Calculated properties

[binary-encounter-Bethe (BEB) theory on G0W0 levels//ωB97X-D3(BJ)] gaseous AlF2, name: aluminium difluoride (remark: not checked against measurements): position of the maximum in the electron ionisation cross-section = 94 eV
[binary-encounter-Bethe (BEB) theory on Hartree-Fock orbitals with an ωB97M-V threshold] gaseous InCl2(hfac), name: dichloro(hexafluoroacetylacetonato)indium (remark: not checked against measurements): position of the maximum in the electron ionisation cross-section = 101 eV
[binary-encounter-Bethe (BEB) theory on G0W0 levels//ωB97X-D3(BJ)] gaseous ZnMe, name: methylzinc (remark: not checked against measurements): position of the maximum in the electron ionisation cross-section = 74 eV
[binary-encounter-Bethe (BEB) theory on G0W0 levels//ωB97X-D3(BJ)] gaseous InCl(NH2)2, name: diamidochloroindium (remark: not checked against measurements): position of the maximum in the electron ionisation cross-section = 76 eV
[binary-encounter-Bethe (BEB) theory on G0W0 levels//ωB97X-D3(BJ)] gaseous Ge(CF3), name: (trifluoromethyl)germanium (remark: not checked against measurements): position of the maximum in the electron ionisation cross-section = 90 eV
[binary-encounter-Bethe (BEB) theory on G0W0 levels//ωB97X-D3(BJ)] gaseous GeMe4, name: tetramethylgermane (remark: not checked against measurements): position of the maximum in the electron ionisation cross-section = 68 eV
[binary-encounter-Bethe (BEB) theory on G0W0 levels//ωB97X-D3(BJ)] gaseous SiCl3, name: silicon trichloride (remark: not checked against measurements): position of the maximum in the electron ionisation cross-section = 67 eV
[binary-encounter-Bethe (BEB) theory on G0W0 levels//ωB97X-D3(BJ)] gaseous AsMe2(OSiMe3), name: dimethyl(trimethylsiloxy)arsine (remark: not checked against measurements): position of the maximum in the electron ionisation cross-section = 70 eV